Computed values

We ran r2SCAN on Zr₂Ni₂Cu in Immm and found that its reflectivity at 450 nm is 55 %, its reflectivity at 550 nm is 56 %, its reflectivity at 633 nm is 57 % and its reflectivity at 650 nm is 58 %.

We ran r2SCAN on EuIrIn4 in Cmcm and found that its reflectivity at 450 nm is 56 %, its reflectivity at 550 nm is 59 %, its reflectivity at 633 nm is 59 % and its reflectivity at 650 nm is 60 %.

When MgRu2P2 in I4/mmm is calculated with r2SCAN, the reflectivity at 450 nm is 45 %, the reflectivity at 550 nm is 41 %, the reflectivity at 633 nm is 40 % and the reflectivity at 650 nm is 40 %.

We ran r2SCAN on ScPt5Al2 in I4/mmm and found that its reflectivity at 450 nm is 57 %, its reflectivity at 550 nm is 54 %, its reflectivity at 633 nm is 50 % and its reflectivity at 650 nm is 49 %.

We ran r2SCAN on Ni2GaP in P21/c and found that its reflectivity at 450 nm is 47 %, its reflectivity at 550 nm is 53 %, its reflectivity at 633 nm is 54 % and its reflectivity at 650 nm is 54 %.

We ran r2SCAN on CuAg₃Zn₄ in P4/mmm and found that its reflectivity at 450 nm is 56 %, its reflectivity at 550 nm is 64 %, its reflectivity at 633 nm is 79 % and its reflectivity at 650 nm is 84 %.

We ran r2SCAN on ZrTi₃Sb₂P₂ in P3m1 and found that its reflectivity at 450 nm is 48 %, its reflectivity at 550 nm is 45 %, its reflectivity at 633 nm is 47 % and its reflectivity at 650 nm is 48 %.

When Sc₄Ni₃Si in Pmm2 is calculated with r2SCAN, the reflectivity at 450 nm is 46 %, the reflectivity at 550 nm is 54 %, the reflectivity at 633 nm is 56 % and the reflectivity at 650 nm is 57 %.

When Hf₂RhAl₃ in P6₃/mmc is calculated with r2SCAN, the reflectivity at 450 nm is 45 %, the reflectivity at 550 nm is 51 %, the reflectivity at 633 nm is 53 % and the reflectivity at 650 nm is 53 %.

When Nb₅Pd₄P₄ in I4/m is calculated with r2SCAN, the reflectivity at 450 nm is 50 %, the reflectivity at 550 nm is 50 %, the reflectivity at 633 nm is 52 % and the reflectivity at 650 nm is 53 %.

When Ca₂Pd₄AgGa₃ in P4̄m2 is calculated with r2SCAN, the reflectivity at 450 nm is 53 %, the reflectivity at 550 nm is 67 %, the reflectivity at 633 nm is 70 % and the reflectivity at 650 nm is 70 %.

We ran r2SCAN on Nb₂Pt₉Ga in P4/mmm and found that its reflectivity at 450 nm is 62 %, its reflectivity at 550 nm is 58 %, its reflectivity at 633 nm is 57 % and its reflectivity at 650 nm is 57 %.

We ran r2SCAN on La₃Au₂Ge₂ in C2/m and found that its reflectivity at 450 nm is 43 %, its reflectivity at 550 nm is 49 %, its reflectivity at 633 nm is 49 % and its reflectivity at 650 nm is 50 %.

We ran r2SCAN on LaMgCuGa₂ in I4̄m2 and found that its reflectivity at 450 nm is 50 %, its reflectivity at 550 nm is 50 %, its reflectivity at 633 nm is 54 % and its reflectivity at 650 nm is 55 %.

We ran r2SCAN on MgNi₃Sn₃ in R3̄ and found that its reflectivity at 450 nm is 45 %, its reflectivity at 550 nm is 56 %, its reflectivity at 633 nm is 54 % and its reflectivity at 650 nm is 53 %.

We ran r2SCAN on CaLa2YS4 in P2/m and found that its reflectivity at 450 nm is 13 %, its reflectivity at 550 nm is 22 %, its reflectivity at 633 nm is 41 % and its reflectivity at 650 nm is 49 %.

When Zr₅NbN₆ in C2/m is calculated with r2SCAN, the reflectivity at 450 nm is 76 %, the reflectivity at 550 nm is 86 %, the reflectivity at 633 nm is 89 % and the reflectivity at 650 nm is 89 %.

We ran r2SCAN on Mg₂Pd₅Au in Pbam and found that its reflectivity at 450 nm is 58 %, its reflectivity at 550 nm is 55 %, its reflectivity at 633 nm is 57 % and its reflectivity at 650 nm is 57 %.

We ran r2SCAN on Y₃RhSn₃Ge₂ in P6̄2m and found that its reflectivity at 450 nm is 50 %, its reflectivity at 550 nm is 53 %, its reflectivity at 633 nm is 57 % and its reflectivity at 650 nm is 56 %.

We ran r2SCAN on ZrCu₈In₃ in P3m1 and found that its reflectivity at 450 nm is 60 %, its reflectivity at 550 nm is 68 %, its reflectivity at 633 nm is 72 % and its reflectivity at 650 nm is 72 %.

When Y2Sc3Si4 in P21/c is calculated with r2SCAN, the reflectivity at 450 nm is 43 %, the reflectivity at 550 nm is 47 %, the reflectivity at 633 nm is 49 % and the reflectivity at 650 nm is 49 %.

We ran r2SCAN on hexagonal close-packed Tc and found that its reflectivity at 450 nm is 64 %, its reflectivity at 550 nm is 64 %, its reflectivity at 633 nm is 66 % and its reflectivity at 650 nm is 66 %.

We ran r2SCAN on Ca₂LaNi in Amm2 and found that its reflectivity at 450 nm is 50 %, its reflectivity at 550 nm is 56 %, its reflectivity at 633 nm is 56 % and its reflectivity at 650 nm is 57 %.

When ScZr2Ti2 in P4/mbm is calculated with r2SCAN, the reflectivity at 450 nm is 59 %, the reflectivity at 550 nm is 60 %, the reflectivity at 633 nm is 61 % and the reflectivity at 650 nm is 62 %.